Simulation summary

At the r²SCAN+rVV10 level, Rb3PbPu3S8 (space group R-3m, #166) shows a Pu 5f electron count per atom (filled states) of 5.1, a Pu 5f-band center vs. E_F (occupied states) of -1.59 eV, a S 3p electron count per atom (filled states) of 4.6 and a S 3p-band center vs. E_F (occupied states) of -2.54 eV.

At the r²SCAN level, CoPtGe2 (space group P21/m) shows a Ge 4p electron count per atom (filled states) of 2.8 and a Ge 4p-band center vs. E_F (occupied states) of -4.15 eV.

According to r²SCAN+rVV10, Y4SbTe2Se (space group P2/m) has a Te 5s electron count per atom (filled states) of 1.6, a Te 5s-band center vs. E_F (occupied states) of -12.74 eV, a Te 5p electron count per atom (filled states) of 4.6, a Te 5p-band center vs. E_F (occupied states) of -4.37 eV, a Se 4p electron count per atom (filled states) of 4.6 and a Se 4p-band center vs. E_F (occupied states) of -5.28 eV.

According to r²SCAN+U, BaCr2(SeO3)4 (space group P-1) has an O 2p electron count per atom (filled states) of 4.9 and a barycentre of the filled part of the O 2p band referenced to the valence band edge E_v of -3.23 eV.

At the r²SCAN level, NaY3SiS7 (space group P63, #173) shows an Y 4d electron count per atom (filled states) of 1.7, a Si 3p electron count per atom (filled states) of 2.2, a S 3p electron count per atom (filled states) of 4.8 and a barycentre of the filled part of the S 3p band referenced to the valence band edge E_v of -2.10 eV.

At the r²SCAN level, CsAcPdO3 (space group C2/m) shows a Cs 5p electron count per atom (filled states) of 5.9, a barycentre of the filled part of the Cs 5p band referenced to the valence band edge E_v of -8.53 eV, a Pd 4d electron count per atom (filled states) of 8.6, a barycentre of the filled part of the Pd 4d band referenced to the valence band edge E_v of -2.56 eV, an Ac 6d electron count per atom (filled states) of 1.2 and a barycentre of the filled part of the Ac 6d band referenced to the valence band edge E_v of -3.12 eV.

At the r²SCAN level, LiNbRuSn (space group F-43m, #216) shows a Sn 5p electron count per atom (filled states) of 3.0 and a barycentre of the filled part of the Sn 5p band referenced to the valence band edge E_v of -3.16 eV.

At the r²SCAN level, DyMoO4Br (space group P-1, #2) shows a Br 4p electron count per atom (filled states) of 5.4 and a barycentre of the filled part of the Br 4p band referenced to the valence band edge E_v of -1.35 eV.

According to r²SCAN+rVV10, C14H11O4Rb (space group C2/c, #15) has an O 2p electron count per atom (filled states) of 4.7 and a barycentre of the filled part of the O 2p band referenced to the valence band edge E_v of -3.03 eV.

According to r²SCAN, TlCuO (space group I-4m2) has a Tl 6s electron count per atom (filled states) of 1.7, a barycentre of the filled part of the Tl 6s band referenced to the valence band edge E_v of -4.64 eV, a Tl 6p electron count per atom (filled states) of 1.0, a barycentre of the filled part of the Tl 6p band referenced to the valence band edge E_v of -3.44 eV, a Cu 3d electron count per atom (filled states) of 9.6 and a barycentre of the filled part of the Cu 3d band referenced to the valence band edge E_v of -1.86 eV.

According to r²SCAN+rVV10, GdInBr6 (space group C2, #5) has a Br 4p electron count per atom (filled states) of 5.3 and a barycentre of the filled part of the Br 4p band referenced to the valence band edge E_v of -1.30 eV.

According to r²SCAN+rVV10, C10H13N5OS (space group C2) has a N 2p electron count per atom (filled states) of 3.3, a barycentre of the filled part of the N 2p band referenced to the valence band edge E_v of -6.17 eV, a S 3p electron count per atom (filled states) of 4.4 and a barycentre of the filled part of the S 3p band referenced to the valence band edge E_v of -2.34 eV.

At the r²SCAN level, Pt2Ga3 (space group P-3m1, #164) shows a Pt 5d electron count per atom (filled states) of 9.0, a Pt 5d-band center vs. E_F (occupied states) of -4.09 eV, a Ga 4s electron count per atom (filled states) of 1.1, a Ga 4s-band center vs. E_F (occupied states) of -7.33 eV, a Ga 4p electron count per atom (filled states) of 2.1 and a Ga 4p-band center vs. E_F (occupied states) of -4.47 eV.

According to r²SCAN, Ba2Zn4Sn3Bi (space group P-4m2, #115) has a Sn 5p electron count per atom (filled states) of 3.8, a Sn 5p-band center vs. E_F (occupied states) of -2.44 eV, a Bi 6s electron count per atom (filled states) of 1.9, a Bi 6s-band center vs. E_F (occupied states) of -11.17 eV, a Bi 6p electron count per atom (filled states) of 4.0 and a Bi 6p-band center vs. E_F (occupied states) of -3.05 eV.

According to r²SCAN+rVV10, C10H18N4O3 (space group Cmcm, #63) has a C 2p electron count per atom (filled states) of 2.8, a barycentre of the filled part of the C 2p band referenced to the valence band edge E_v of -4.86 eV, a H 1s electron count per atom (filled states) of 0.6, a barycentre of the filled part of the H 1s band referenced to the valence band edge E_v of -5.12 eV, an O 2p electron count per atom (filled states) of 5.1 and a barycentre of the filled part of the O 2p band referenced to the valence band edge E_v of -3.25 eV.

At the r²SCAN level, La6NiGa2 (space group P-62m, #189) shows a Ga 4s electron count per atom (filled states) of 1.2, a Ga 4s-band center vs. E_F (occupied states) of -5.76 eV, a Ga 4p electron count per atom (filled states) of 2.0 and a Ga 4p-band center vs. E_F (occupied states) of -1.23 eV.

At the r²SCAN+rVV10 level, CsNa2I3 (space group Immm, #71) shows a Cs 5p electron count per atom (filled states) of 6.0, a barycentre of the filled part of the Cs 5p band referenced to the valence band edge E_v of -7.15 eV, an I 5p electron count per atom (filled states) of 5.7 and a barycentre of the filled part of the I 5p band referenced to the valence band edge E_v of -0.87 eV.

According to r²SCAN+rVV10, Ba6BiAs2Br3 (space group C2/m, #12) has a Ba 5p electron count per atom (filled states) of 6.0, a barycentre of the filled part of the Ba 5p band referenced to the valence band edge E_v of -13.51 eV, a Bi 6s electron count per atom (filled states) of 1.8, a barycentre of the filled part of the Bi 6s band referenced to the valence band edge E_v of -9.15 eV, a Bi 6p electron count per atom (filled states) of 5.0 and a barycentre of the filled part of the Bi 6p band referenced to the valence band edge E_v of -0.65 eV.

According to r²SCAN+rVV10, La2NiP (space group Cmcm) has a La 5d electron count per atom (filled states) of 2.1, a La 5d-band center vs. E_F (occupied states) of -2.19 eV, a La 4f electron count per atom (filled states) of 0.2, a La 4f-band center vs. E_F (occupied states) of -1.88 eV, a Ni 3d electron count per atom (filled states) of 8.9 and a Ni 3d-band center vs. E_F (occupied states) of -1.75 eV.

According to r²SCAN, Nb5Ru6Sn (space group Immm) has a Nb 4d electron count per atom (filled states) of 4.0, a Nb 4d-band center vs. E_F (occupied states) of -2.93 eV, a Ru 4d electron count per atom (filled states) of 7.3, a Ru 4d-band center vs. E_F (occupied states) of -2.89 eV, a Sn 5s electron count per atom (filled states) of 1.2 and a Sn 5s-band center vs. E_F (occupied states) of -9.02 eV.

According to r²SCAN+rVV10, Rb3ScSb2Te6 (space group C2/m, #12) has a Sb 5p electron count per atom (filled states) of 2.6, a Te 5s electron count per atom (filled states) of 1.8, a barycentre of the filled part of the Te 5s band referenced to the valence band edge E_v of -10.48 eV, a Te 5p electron count per atom (filled states) of 4.7 and a barycentre of the filled part of the Te 5p band referenced to the valence band edge E_v of -1.87 eV.

At the r²SCAN level, Ba2LaAg3O6 (space group P4/mmm, #123) shows an Ag 4d electron count per atom (filled states) of 9.4, an Ag 4d-band center vs. E_F (occupied states) of -4.05 eV, a Ba 5p electron count per atom (filled states) of 5.9, a Ba 5p-band center vs. E_F (occupied states) of -12.50 eV, a La 5d electron count per atom (filled states) of 1.2 and a La 5d-band center vs. E_F (occupied states) of -3.93 eV.

According to r²SCAN, Cu3Zn2Al8 (space group Cmmm, #65) has a Cu 3d electron count per atom (filled states) of 9.7, a Cu 3d-band center vs. E_F (occupied states) of -4.49 eV, a Zn 3d electron count per atom (filled states) of 9.9, a Zn 3d-band center vs. E_F (occupied states) of -8.54 eV, an Al 3p electron count per atom (filled states) of 2.4 and an Al 3p-band center vs. E_F (occupied states) of -4.17 eV.

According to r²SCAN, Ag6Cu6Sb4SeS12 (space group I-43m) has a Sb 5p electron count per atom (filled states) of 2.6, a Se 4p electron count per atom (filled states) of 5.0, a Se 4p-band center vs. E_F (occupied states) of -3.23 eV, a S 3p electron count per atom (filled states) of 4.8 and a S 3p-band center vs. E_F (occupied states) of -3.65 eV.

At the r²SCAN level, BaRhSi2 (space group Cmcm, #63) shows a Ba 5p electron count per atom (filled states) of 6.0, a Ba 5p-band center vs. E_F (occupied states) of -13.74 eV, a Rh 4d electron count per atom (filled states) of 8.5, a Rh 4d-band center vs. E_F (occupied states) of -3.17 eV, a Si 3p electron count per atom (filled states) of 3.0 and a Si 3p-band center vs. E_F (occupied states) of -3.30 eV.

At the r²SCAN+U level, Li4BaCu3F12 (space group Im-3, #204) shows a Ba 5p electron count per atom (filled states) of 5.9, a barycentre of the filled part of the Ba 5p band referenced to the valence band edge E_v of -8.81 eV, a Cu 3d electron count per atom (filled states) of 9.1, a barycentre of the filled part of the Cu 3d band referenced to the valence band edge E_v of -2.26 eV, a F 2p electron count per atom (filled states) of 5.8 and a barycentre of the filled part of the F 2p band referenced to the valence band edge E_v of -2.16 eV.

At the r²SCAN level, FePd9Al2 (space group P4/mmm, #123) shows a Fe 3d electron count per atom (filled states) of 6.3, a Fe 3d-band center vs. E_F (occupied states) of -4.01 eV, a Pd 4d electron count per atom (filled states) of 9.3, a Pd 4d-band center vs. E_F (occupied states) of -2.88 eV, an Al 3p electron count per atom (filled states) of 1.9 and an Al 3p-band center vs. E_F (occupied states) of -3.91 eV.

According to r²SCAN, Mg14AlSi (space group Amm2, #38) has an Al 3p electron count per atom (filled states) of 3.2, an Al 3p-band center vs. E_F (occupied states) of -2.88 eV, a Si 3p electron count per atom (filled states) of 3.8 and a Si 3p-band center vs. E_F (occupied states) of -2.88 eV.

According to r²SCAN, YRh4Al3 (space group R-3m, #166) has an Y 4d electron count per atom (filled states) of 2.1, an Y 4d-band center vs. E_F (occupied states) of -3.28 eV, a Rh 4d electron count per atom (filled states) of 8.5, a Rh 4d-band center vs. E_F (occupied states) of -3.01 eV, an Al 3p electron count per atom (filled states) of 2.0 and an Al 3p-band center vs. E_F (occupied states) of -4.02 eV.

According to r²SCAN, Sr3Pt7Ga2 (space group R-3m) has a Pt 5d electron count per atom (filled states) of 9.1, a Pt 5d-band center vs. E_F (occupied states) of -3.26 eV, a Ga 4s electron count per atom (filled states) of 1.3, a Ga 4s-band center vs. E_F (occupied states) of -7.27 eV, a Ga 4p electron count per atom (filled states) of 2.3 and a Ga 4p-band center vs. E_F (occupied states) of -4.20 eV.

According to r²SCAN, MnFe3S4 (space group P-43m) has a Mn 3d electron count per atom (filled states) of 5.6, a barycentre of the filled part of the Mn 3d band referenced to the valence band edge E_v of -2.97 eV, a Fe 3d electron count per atom (filled states) of 6.5, a barycentre of the filled part of the Fe 3d band referenced to the valence band edge E_v of -3.08 eV, a S 3p electron count per atom (filled states) of 4.8 and a barycentre of the filled part of the S 3p band referenced to the valence band edge E_v of -4.16 eV.

At the r²SCAN level, Fr2RbGaF6 (space group Fm-3m, #225) shows a Rb 4p electron count per atom (filled states) of 6.0, a barycentre of the filled part of the Rb 4p band referenced to the valence band edge E_v of -6.97 eV, a Ga 4s electron count per atom (filled states) of 0.4, a barycentre of the filled part of the Ga 4s band referenced to the valence band edge E_v of -4.06 eV, a Ga 4p electron count per atom (filled states) of 0.6 and a barycentre of the filled part of the Ga 4p band referenced to the valence band edge E_v of -2.43 eV.